Computed values

According to DD-r²SCANH with spin-orbit coupling, Mg3TeO6 (R-3) has an excess of the least direct gap over the band gap by DD-r2SCANH of 0.22 eV. At the DD-r²SCANH with spin-orbit coupling level, Cu2GaAlS4 (I-4) shows an excess of the least direct gap over the band gap by DD-r2SCANH of 0.00 eV. At the DD-r²SCANH with spin-orbit coupling level, the lead lanthanum telluride PbLa₂Te₄ (I4̄2d, tetragonal) shows an excess of the least direct gap over the band gap by DD-r2SCANH of 0.01 eV. At the DD-r²SCANH with spin-orbit coupling level, hardystonite (Ca₂ZnSi₂O₇) shows an excess of the least direct gap over the band gap by DD-r2SCANH of 0.37 eV. At the DD-r²SCANH with spin-orbit coupling level, Ba1 O3 Si1 (C2/c, monoclinic) shows an excess of the least direct gap over the band gap by DD-r2SCANH of 0.02 eV. At the DD-r²SCANH with spin-orbit coupling level, the copper zinc indium sulfide CuZn₂InS₄ (Pmn2₁, orthorhombic) shows an excess of the least direct gap over the band gap by DD-r2SCANH of 0.00 eV. At the DD-r²SCANH with spin-orbit coupling level, HfTiO4 (P21212) shows an excess of the least direct gap over the band gap by DD-r2SCANH of 0.00 eV. At the DD-r²SCANH with spin-orbit coupling level, the zinc titanium oxide Zn₂TiO₄ (P4₃22, tetragonal) shows an excess of the least direct gap over the band gap by DD-r2SCANH of 0.00 eV. According to DD-r²SCANH, B1 K1 Mg1 O3 (P2₁3, cubic) has an excess of the least direct gap over the band gap by DD-r2SCANH of 0.15 eV. At the DD-r²SCANH with spin-orbit coupling level, Mg2CdO3 (P-3m1) shows an excess of the least direct gap over the band gap by DD-r2SCANH of 0.18 eV. At the DD-r²SCANH with spin-orbit coupling level, Ba1 S1 Se2 (P2₁, monoclinic) shows an excess of the least direct gap over the band gap by DD-r2SCANH of 0.04 eV. According to DD-r²SCANH with spin-orbit coupling, the cadmium zinc sulfide CdZn₂S₃ (C222₁, orthorhombic) has an excess of the least direct gap over the band gap by DD-r2SCANH of 0.00 eV. At the DD-r²SCANH with spin-orbit coupling level, the barium vanadium oxide BaV₂O₆ (C222, orthorhombic) shows an excess of the least direct gap over the band gap by DD-r2SCANH of 0.06 eV. According to DD-r²SCANH, the calcium aluminum oxide CaAl₂O₄ (P2₁, monoclinic) has an excess of the least direct gap over the band gap by DD-r2SCANH of 0.11 eV. At the DD-r²SCANH with spin-orbit coupling level, ordered ZnSe₀.₈S₀.₂ (I4̄, tetragonal) shows an excess of the least direct gap over the band gap by DD-r2SCANH of 0.00 eV. According to DD-r²SCANH with spin-orbit coupling, Pd2Se3 (Pmmn) has an excess of the least direct gap over the band gap by DD-r2SCANH of 0.23 eV. According to DD-r²SCANH with spin-orbit coupling, BaCdO2 (Pnma) has an excess of the least direct gap over the band gap by DD-r2SCANH of 0.11 eV. At the DD-r²SCANH with spin-orbit coupling level, the cadmium beryllium sulfide Cd₃BeS₄ (I4̄2m, tetragonal) shows an excess of the least direct gap over the band gap by DD-r2SCANH of 0.00 eV. According to DD-r²SCANH with spin-orbit coupling, Ag1 Ge1 P3 Si1 (Cc, monoclinic) has an excess of the least direct gap over the band gap by DD-r2SCANH of 0.33 eV. According to DD-r²SCANH with spin-orbit coupling, the bismuth tantalum oxide Bi₇Ta₃O₁₈ (C2/m, monoclinic) has an excess of the least direct gap over the band gap by DD-r2SCANH of 0.05 eV. According to DD-r²SCANH with spin-orbit coupling, Cu2 Li1 S4 Sb1 (I4̄2m, tetragonal) has an excess of the least direct gap over the band gap by DD-r2SCANH of 0.00 eV. According to DD-r²SCANH with spin-orbit coupling, RbK2ScV2O8 (P-3m1) has an excess of the least direct gap over the band gap by DD-r2SCANH of 0.09 eV. According to DD-r²SCANH with spin-orbit coupling, Cu2CdGeS4 (I-42m) has an excess of the least direct gap over the band gap by DD-r2SCANH of 0.00 eV. At the DD-r²SCANH with spin-orbit coupling level, Bi2 Nb2 O12 Pb1 Sr1 Ti1 (I4mm, tetragonal) shows an excess of the least direct gap over the band gap by DD-r2SCANH of 0.78 eV.